Simulation summary

At the r2SCAN level, a Rb atom occupying a Cs lattice site (Rb_Cs) in orthorhombic HfLi₂Cs₂Se₄ [No. 21] (sublattice concentration 1/8) shows a substitution energy E_sub of 0.18 eV. At the PET-OMAD-S (machine-learned potential) level, As substituting for Ta in theta-TaN [P-6m2] (1 in 18) shows a substitution energy E_sub of 4.43 eV. According to AM05, a Cu atom occupying a Ni lattice site (Cu_Ni) in tetragonal GaNi₂O₄ [No. 141] (sublattice concentration 1/8) (remark: doubtful: it includes the strain energy of another functional's geometry) has a substitution energy E_sub of 0.87 eV. According to r2SCAN+D4, a Bi atom occupying a Hg lattice site (Bi_Hg) in rhombohedral Hg₃CdSe₃Te [No. 160] (sublattice concentration 1/12) (remark: doubtful) has a substitution energy E_sub of 0.78 eV. At the PBEsol level, a S atom occupying an O lattice site (S_O) (site 7 of 8) in triclinic ZrSrP₂O₈ [No. 2] (sublattice concentration 1/32) (remark: doubtful: the cell isn't fully relaxed) shows a substitution energy E_sub of 3.65 eV. At the LDA level, a Se atom occupying an As lattice site (Se_As) in cubic CoAsTe [No. 198] (sublattice concentration 1/16) (remark: doubtful: it includes the strain energy of another functional's geometry) shows a substitution energy E_sub of 0.01 eV. At the optB88-vdW level, a Cd atom occupying an Al lattice site (Cd_Al) in monoclinic Al₂Pt₇CaBa₂ [No. 12] (sublattice concentration 1/6) (remark: doubtful: it includes the strain energy of another functional's geometry) shows a substitution energy E_sub of 2.31 eV. According to BEEF-vdW, a Sb atom occupying a Se lattice site (Sb_Se) (site 1 of 4) in rhombohedral In₂Zn₃Se₆ [No. 146] (sublattice concentration 1/18) has a substitution energy E_sub of 2.06 eV. At the PET-OMat-S (machine-learned potential) level, a Ru atom occupying a Be lattice site (Ru_Be) in beta-beryllium oxide (sublattice concentration 1/16) shows a substitution energy E_sub of 9.45 eV. At the MACE-MPA-0 (machine-learned potential) level, Cd substituting for Cu in wurtzite-stannite Cu2ZnGeS4 [Pmn21] (1 in 8) shows a substitution energy E_sub of -0.05 eV. At the optB88-vdW level, Tl substituting for In in YInO3 [P63cm] (1 in 6) (remark: doubtful: it includes the strain energy of another functional's geometry) shows a substitution energy E_sub of 2.41 eV. At the r2SCAN level, a Sn atom occupying a Pt lattice site (Sn_Pt) (11-fold site) in trigonal diplatinum silicide [No. 157] (sublattice concentration 1/18) (remark: doubtful: the cell's symmetry or starting geometry may have kept it from a lower structure) shows a substitution energy E_sub of 2.06 eV. At the PET-MAD-S 1.6 (machine-learned potential) level, a Ga atom occupying a Zn lattice site (Ga_Zn) in tetragonal Zn₂Cu₂Ca [No. 139] (sublattice concentration 1/10) shows a substitution energy E_sub of -0.33 eV. At the r2SCAN level, a Fe atom occupying an Al lattice site (Fe_Al) (site 3 of 3) in h-Al₂Ti (sublattice concentration 1/24) shows a substitution energy E_sub of 0.79 eV. According to r2SCAN+D3(BJ)-ATM, a Ru atom occupying a Ta lattice site (Ru_Ta) in beta-lithium orthotantalate [No. 15] (sublattice concentration 1/4) has a substitution energy E_sub of 7.33 eV. According to r2SCAN, Bi substituting for Mn in thortveitite-type Mn2P2O7 [C2/m] (1 in 8) (remark: not the ground state) has a substitution energy E_sub of 3.64 eV. At the r2SCAN+rVV10 level, an In atom occupying a Tl lattice site (In_Tl) in cubic Pt₂Tl₂O₇ [No. 227] (sublattice concentration 1/8) shows a substitution energy E_sub of -2.41 eV. According to r2SCAN, Ni substituting for Pt in PtPdCuSn [I-4m2] (1 in 8) has a substitution energy E_sub of 0.76 eV. According to SG4, a Ge atom occupying a Si lattice site (Ge_Si) in a sheet of ScSiSe₃ (sublattice concentration 1/8) has a substitution energy E_sub of 0.47 eV. According to PET-OMAD-S (machine-learned potential), Ir substituting for Ge in Cu2GeTe3 [Cm] (1 in 5) has a substitution energy E_sub of 1.10 eV. According to r2SCAN+rVV10, a Fe atom occupying a Ti lattice site (Fe_Ti) in orthorhombic Ti₂CaO₄ [No. 63] (sublattice concentration 1/12) has a substitution energy E_sub of 3.03 eV. According to r2SCAN+rVV10, a Ga atom occupying an Al lattice site (Ga_Al) in cubic double perovskite strontium aluminum niobate (sublattice concentration 1/4) has a substitution energy E_sub of 3.28 eV. According to PBEsol, a Ti atom occupying a vanadium lattice site (Ti_V) in trigonal TaWVC₃ [No. 156] (sublattice concentration 1/4) has a substitution energy E_sub of -1.23 eV. According to r2SCAN, a N atom occupying an O lattice site (N_O) (site 5 of 6) in triclinic TiHf₃Sr₄O₁₂ [No. 2] (sublattice concentration 1/24) (remark: doubtful: it includes the strain energy of another functional's geometry) has a substitution energy E_sub of 5.61 eV. At the HSE06 level, a Zn atom occupying a Ni lattice site (Zn_Ni) in cubic NiIr₇ [No. 225] (sublattice concentration 1/4) (remark: doubtful: it includes the strain energy of another functional's geometry) shows a substitution energy E_sub of -0.44 eV. At the HSE06 level, a Hf atom occupying a Ti lattice site (Hf_Ti) (site 2 of 2) in orthorhombic VTi₃C₃ [No. 63] (sublattice concentration 1/12) shows a substitution energy E_sub of 0.20 eV. At the SevenNet-l3i5 (machine-learned potential) level, Sb substituting for Ta in C15 TaV2 [Fd-3m] (1 in 8) shows a substitution energy E_sub of 0.17 eV. At the r2SCAN level, Mn substituting for Ni in ScNi6Si6 [P-31m] (1 in 18) shows a substitution energy E_sub of 0.76 eV. At the LDA level, an As atom occupying a Se lattice site (As_Se) (next to 3 Zr) in trigonal Sn₃ZrS₆Se₂ [No. 156] (sublattice concentration 1/6) (remark: doubtful: it includes the strain energy of another functional's geometry) shows a substitution energy E_sub of 2.07 eV. According to r2SCAN+D3(BJ)-ATM, a C atom occupying a S lattice site (C_S) (site 4 of 5) in monoclinic zinc sulfide [No. 8] (sublattice concentration 1/20) has a substitution energy E_sub of 6.39 eV. According to PBEsol, a Sn atom occupying an Al lattice site (Sn_Al) in tetragonal Al₄Ni₃Pt [No. 139] (sublattice concentration 1/16) has a substitution energy E_sub of 1.59 eV. According to HSE06, a Ge atom occupying an As lattice site (Ge_As) (site 1 of 2) in rhombohedral Y₈SiAs₄S₃ [No. 166] (sublattice concentration 1/8) has a substitution energy E_sub of 1.53 eV.